First-principles data

When MnAgO2 (C2/m) ((100) biaxial strain, ε = -2%) is calculated with PET-OMat-S (machine-learned potential) (remark: not the ground state), the energy relative to the unstrained cell is 6.111 meV/atom and the mean in-plane stress, positive in tension is -3.635 GPa.

We ran DFT (PBEsol) on ordered MgS0.5Se0.5 (P-4m2) ((100) biaxial strain, ε = +1%) and found that its computed smallest direct gap is 2.588 eV.

When ScSb (P63/mmc) (at a pressure of 0.5 GPa) is calculated with r2SCAN meta-GGA, the lattice constant a is 4.145 Å, the lattice constant c is 6.935 Å, the density is 5.367 g/cm³, the mean distance to the nearest neighbour is 2.955 Å, the shortest distance from Sc to its first shell of neighbours is 2.955 Å and the longest distance from Sc to its first shell of neighbours is 2.955 Å.

We ran vdW-DF-cx on ordered In0.8Ga0.2Sb (Imm2) (remark: doubtful: it includes the strain energy of another functional's geometry) and found that its formation energy is -0.04 eV/atom.

We ran r2SCAN meta-GGA on Al4CuCoTa4 (Amm2) and found that its magnetic moment is 0.16 μB/atom.

When InSc2Mg (Pmmm) is calculated with MACE-MPA-0 (machine-learned potential), the volume is 23.0 Å³/atom.

When Pd2SO (Fmmm) is calculated with r2SCAN meta-GGA, the longitudinal speed of sound in a polycrystal is 4.878 km/s, the transverse speed of sound in a polycrystal is 1.877 km/s and the elastic Debye temperature is 254.4 K.

When Ag4PdPt (Pmmm) is calculated with r2SCAN meta-GGA, the formation energy is -0.05 eV/atom.